First-principles data

According to DFT-PBEsol, Zr3Au (110) (P4/mmm) (11.3 Å thick film) has a specific surface energy of 1.78 J/m².